First-principles data

Crystal  Space group  Theory  Remark  Result
orthorhombic Zn2BaO3  Immm, no. 71  derived from a search for surface states (r2SCAN)  may differ on a face or cut of like energy  fraction of the bulk semilocal band gap retained at the surface 96 %
(010)-oriented monoclinic Ca3Li4Si2N6 surface  C2/m, no. 12  r2SCAN  -  γ_surf 1.13 J m⁻²
orthorhombic AlOF  Pnma, no. 62  HSE06  -  atomic volume 10.1 Å^3/atom
monoclinic Cs2Ge2S5  C2/c, no. 15  r2SCAN+rVV10  -  heat of formation -0.95 eV atom⁻¹
hexagonal TiSrSi3O9  P-6c2, no. 188  r2SCAN  -  heat of formation -3.18 eV atom⁻¹
orthorhombic Cu2GeTeS2  Imm2, no. 44  r2SCAN  -  calculated density 5.19 g/cm3; E_compound − E_competing phases 25 meV/atom; crystal binding energy relative to isolated atoms 3.61 eV atom⁻¹
(01-1)-oriented triclinic Ti3Sc4O12 surface  P-1, no. 2  r2SCAN  -  γ_surf 0.94 J m⁻²
rhombohedral Co10Mn4CrSi5  R-3m, no. 166  r2SCAN  -  G-modulus 128 GPa; modulus of elasticity 326 GPa
(0001)-oriented hexagonal Bi2FeY6 surface  P-62m, no. 189  r2SCAN  -  γ_surf 1.10 J m⁻²
GdAl3  Pm-3m  r2SCAN  -  v_F (rms) 8.32 10⁵ m/s; a-axis plasma energy ħω_p 4.96 eV; plasma frequency ω_p along b 4.96 eV; ħω_p,c 4.96 eV
monoclinic GdBaCl5  C2/c, no. 15  r2SCAN  -  G-modulus 16 GPa; modulus of elasticity 43 GPa
Sr16ErSc15O40  Cm  HSE06  4f levels left out  theoretical VBM–CBM gap 5.34 eV